Calculated properties

crystal	symmetry	case	functional	remark	energy of the overall reaction per atom removed [eV]
GaF3 (bulk)	R-3c	etch reaction GaF3(s) + 3 Hdmae(g) → Ga(dmae)3(g) + 3 HF(g) (dmae = 2-dimethylaminoethoxide)	HSE06-D3(BJ)//r²SCAN+rVV10	only r2SCAN+rVV10 has a lab check's verdict	1.86
HfF4(-111) facet	-	reaction Hf* + 4 F* + 4 Sn(acac)2(g) → Hf vacancy + Hf(acac)4(g) + 4 SnF(acac)(g) at a top Hf atom (originally bonded to 6 F), A = 1.78 nm² per surface cell	ωB97M-V//r²SCAN+rVV10	r2SCAN+rVV10 missed its lab check on which materials etch	1.92
five-coordinate site of α-AlF3(01-12)	-	reaction Al* + 3 F* + 2 CF3COOH(g) → Al vacancy + AlF(CF3COO)2(g) + 2 HF(g) at a top Al atom (originally bonded to 5 F), A = 1.92 nm² per surface cell	HSE06-D3(BJ)//r²SCAN+rVV10	r2SCAN+rVV10 missed its lab check on which materials etch	5.16
bulk LaCl3	P63/m	etch reaction LaCl3(s) + 2 NMe3(g) → LaCl3(NMe3)2(g)	HSE06-D3(BJ)//r²SCAN+rVV10	only r2SCAN+rVV10 has a lab check's verdict	0.98